{"formula": "aqueous Si(OSiH3)(OH)2-OSiH3 + OH⁻ reaction (Si–O cleavage, SiO2 cluster model)", "case": "explicit solvation by 6 further H2O, 1 mol dm⁻³ etchant, by an associative mechanism", "xc": "r2SCAN-D4/SMD//B3LYP-D4", "remark": "this method missed its lab check", "overall free-energy barrier ΔG‡ (25 °C, largest climb from the reactants or any earlier minimum) [kJ mol⁻¹]": 66.9, "per-bond log10 TST rate (rate in s⁻¹) for 1 M etchant at T = 25 °C": 1.1}
{"formula": "aqueous cleavage of the Si-O bond of Si(OH)3-OPO(OH)2 (a cluster model of phosphosilicate glass) by OH⁻ with N(CH3)4⁺", "case": "explicit solvation by 3 extra waters, 1 molar etchant in preassociated form, associative channel", "xc": "ωB97M-V/C-PCM//B3LYP-D4", "remark": "this method missed its lab check", "overall free-energy barrier ΔG‡ (25 °C, largest climb from the reactants or any earlier minimum) [kJ mol⁻¹]": 55.5, "log10 of the Eyring rate constant per bond (s⁻¹) at 25 °C and 1 M preassociated etchant": 3.1}
{"formula": "cleavage of the Ti–O bond by H3PO4 in water for the Ti(OH)3-OTi(OH)3 cluster model of TiO2", "case": "1 further explicit water, etchant at 1 mol/L, an alternative to the lowest path found, a path on which the metal first binds the new group", "xc": "r2SCAN-D4/SMD//B3LYP-D4", "remark": "this method missed its lab check; the metal has fewer neighbors than in many solids, so may react far more easily than its film; the metal may hold too few waters; ωB97M-V's barriers on metals are below measured ones; forms with a further bridge, which can be much lower, were left out", "overall free-energy barrier ΔG‡ (25 °C, largest climb from the reactants or any earlier minimum) [kJ mol⁻¹]": 49.6}
{"formula": "H3PO4-promoted aqueous-phase hydrolysis of the Si-O linkage in the SiF3-OSi(OH)F2 cluster representing SiO2", "case": "explicit solvation by 3 further H2O, 1 mol dm⁻³ etchant, by an associative mechanism", "xc": "r2SCAN-D4/SMD//B3LYP-D4", "remark": "this method missed its lab check; a lower path may exist", "ΔG‡ at 25 °C (maximum rise in G from the reactants or any prior on- or off-path minimum) [kJ mol⁻¹]": 49.4, "per-bond log10 TST rate (rate in s⁻¹) for 1 M etchant at T = 25 °C": 4.1}
{"formula": "the aqueous cleavage of the Ga-N bond of GaCl2(H2O)-NHGa(OH)2(H2O) (a cluster model of GaN) by H3PO4", "case": "3 further explicit waters, etchant at 1 mol/L, a path on which the metal first binds the new group", "xc": "ωB97M-V/SMD//B3LYP-D4", "remark": "this method missed its lab check; the metal has fewer neighbors than in many solids, so may react far more easily than its film; the metal may hold too few waters; ωB97M-V's barriers on metals are below measured ones; forms with a further bridge, which can be much lower, were left out", "overall free-energy barrier ΔG‡ (25 °C, largest climb from the reactants or any earlier minimum) [kJ mol⁻¹]": 58.7, "per-bond log10 TST rate (rate in s⁻¹) for 1 M etchant at T = 25 °C": 2.5}
{"formula": "the aqueous cleavage of the Al-N bond of AlCl2(H2O)-NHAl(OH)2(H2O) (a cluster model of AlN) by acid hydrolysis with H3O⁺", "case": "3 further explicit waters, etchant at 1 mol/L, hydrolysis", "xc": "PBE0-D3(BJ)/SMD//B3LYP-D4", "remark": "this method missed its lab check; the metal has fewer neighbors than in many solids, so may react far more easily than its film; the metal may hold too few waters; ωB97M-V's barriers on metals are below measured ones; forms with a further bridge, which can be much lower, were left out", "overall free-energy barrier ΔG‡ (25 °C, largest climb from the reactants or any earlier minimum) [kJ mol⁻¹]": 55.2, "per-bond log10 TST rate (rate in s⁻¹) for 1 M etchant at T = 25 °C": 3.1}
{"formula": "solution-phase (water) cleavage of Si-H in cluster Si(CH3)3-H representing H-rich SiC or SiCO, by HF2⁻", "case": "1 M etchant, +3 explicit H2O, direct reaction, no adduct formed", "xc": "PBE0-D3(BJ)/SMD//B3LYP-D4", "remark": "this method missed its lab check", "overall free-energy barrier ΔG‡ (25 °C, largest climb from the reactants or any earlier minimum) [kJ mol⁻¹]": 100.3, "per-bond log10 TST rate (rate in s⁻¹) for 1 M etchant at T = 25 °C": -4.8}
{"formula": "aqueous silicon–hydrogen bond oxidation in the Si(SiH3)3–H cluster model of Si with HO2⁻ as the oxidant", "case": "extra explicit H2O: 6, etchant: 1 mol/L, mechanism: one-step oxidation", "xc": "ωB97M-V/SMD//B3LYP-D4", "remark": "this method missed its lab check; probably too high, as this functional overestimates saddles with a long O-O bond", "overall free-energy barrier ΔG‡ (25 °C, largest climb from the reactants or any earlier minimum) [kJ mol⁻¹]": 102.0, "per-bond log10 TST rate (rate in s⁻¹) for 1 M etchant at T = 25 °C": -5.1, "log_10 of the per-bond second-order Eyring rate constant (M⁻¹ s⁻¹) at 25 °C in the dilute limit": -5.1}
{"formula": "aqueous oxidation of the Si-H bond of Si-H at a corner of a ten-atom cage cut from silicon and capped with H, as on a (111) face (a cluster model of silicon) by ClO⁻", "case": "microsolvated by 3 additional H2O, c(etchant) = 1 mol/L, oxidation in multiple steps", "xc": "LC-ωPBE-D3(BJ)/SMD//B3LYP-D4", "remark": "this method missed its lab check; only the oxidant's O transfer was searched, and its Cl transfer may be much faster", "overall free-energy barrier ΔG‡ (25 °C, largest climb from the reactants or any earlier minimum) [kJ mol⁻¹]": 122.9, "per-bond log10 TST rate (rate in s⁻¹) for 1 M etchant at T = 25 °C": -8.7}
{"formula": "aqueous In(OH)F(H2O)-OIn(OH)2(H2O) + HF2⁻ reaction (In–O cleavage, In2O3 cluster model)", "case": "3 additional explicit water molecules, 1 M etchant, alternative to the lowest pathway found, incoming group binds to the metal first", "xc": "LC-ωPBE-D3(BJ)/SMD//B3LYP-D4", "remark": "this method missed its lab check; the metal has fewer neighbors than in many solids, so may react far more easily than its film; the metal may hold too few waters; ωB97M-V's barriers on metals are below measured ones; forms with a further bridge, which can be much lower, were left out", "overall free-energy barrier ΔG‡ (25 °C, largest climb from the reactants or any earlier minimum) [kJ mol⁻¹]": 44.8}
{"formula": "aqueous cleavage of the Si-B bond of SiH2(OH)-BH3⁻ (a cluster model of boron-doped silicon) by acid hydrolysis with H3O⁺", "case": "1 M etchant, +3 explicit H2O, direct reaction, no adduct formed", "xc": "DLPNO-CCSD(T)/CBS//B3LYP-D4 plus ωB97M-V/SMD solvation", "remark": "this method missed its lab check; probably too high, as the hydronium must stay beside the bond", "overall free-energy barrier ΔG‡ (25 °C, largest climb from the reactants or any earlier minimum) [kJ mol⁻¹]": 67.4, "per-bond log10 TST rate (rate in s⁻¹) for 1 M etchant at T = 25 °C": 1.0}
{"formula": "the aqueous cleavage of the Si-N bond of Si(NH2)F2-N(SiH3)2 (a cluster model of silicon nitride) by two HF", "case": "3 further explicit waters, etchant at 1 mol/L, its parts already together, an alternative to the lowest path found, associative path", "xc": "LC-ωPBE-D3(BJ)/SMD//B3LYP-D4", "remark": "this method missed its lab check; rough, as a constrained structure stands in for a saddle; ωB97M-V's Si-N barriers are far below those from measured etch rates", "overall free-energy barrier ΔG‡ (25 °C, largest climb from the reactants or any earlier minimum) [kJ mol⁻¹]": 43.0}
{"formula": "cleavage of the In–O bond by H2SO4 in water for the In(OH)2(H2O)-OIn(OH)2(H2O) cluster model of In2O3", "case": "extra explicit H2O: 3, etchant: 1 M and pre-associated, path: alternative to the lowest found, first step: metal binds the incoming group", "xc": "LC-ωPBE-D3(BJ)/SMD//B3LYP-D4", "remark": "this method missed its lab check; the metal has fewer neighbors than in many solids, so may react far more easily than its film; the metal may hold too few waters; ωB97M-V's barriers on metals are below measured ones; forms with a further bridge, which can be much lower, were left out", "overall free-energy barrier ΔG‡ (25 °C, largest climb from the reactants or any earlier minimum) [kJ mol⁻¹]": 55.3}
{"formula": "aqueous reaction Si(NH2)3-NH2 + OH⁻ (Si–N scission, SiN_x cluster model)", "case": "explicit solvation by 2 further H2O, 1 mol dm⁻³ etchant, by an associative mechanism", "xc": "PBE0-D3(BJ)/SMD//B3LYP-D4", "remark": "this method missed its lab check; ωB97M-V's Si-N barriers are far below those from measured etch rates", "overall free-energy barrier ΔG‡ (25 °C, largest climb from the reactants or any earlier minimum) [kJ mol⁻¹]": 74.8, "per-bond log10 TST rate (rate in s⁻¹) for 1 M etchant at T = 25 °C": -0.3}
{"formula": "Ge-Sn bond breaking by F⁻(aq) in GeSn modeled as a GeH2(OH)-SnH3 cluster", "case": "1 M etchant, +3 explicit H2O, direct reaction, no adduct formed", "xc": "ωB97M-V/C-PCM//B3LYP-D4", "remark": "this method missed its lab check", "overall free-energy barrier ΔG‡ (25 °C, largest climb from the reactants or any earlier minimum) [kJ mol⁻¹]": 100.9, "per-bond log10 TST rate (rate in s⁻¹) for 1 M etchant at T = 25 °C": -4.9}
{"formula": "aqueous cleavage of the Si-N bond of Si(OSiH3)2(NH2)-NHSiH3 (a cluster model of silicon oxynitride) by HO2⁻ (keeping its O-O bond)", "case": "explicit solvation by 3 further H2O, 1 mol dm⁻³ etchant, by an associative mechanism", "xc": "r2SCAN-D4/SMD//B3LYP-D4", "remark": "this method missed its lab check; probably overstates the barrier, as another protonated group would leave first; ωB97M-V's Si-N barriers are far below those from measured etch rates", "ΔG‡ at 25 °C (maximum rise in G from the reactants or any prior on- or off-path minimum) [kJ mol⁻¹]": 42.3, "per-bond log10 TST rate (rate in s⁻¹) for 1 M etchant at T = 25 °C": 5.4}